crystal & space group & method & aggregate shear-wave velocity V$_S$ [km/s] & elastic-constant Debye temperature T$_D$ [K] \\
\hline
AlRu & P4/mmm, No. 123 & DFT (PBEsol) & 3.790 & 532.0 \\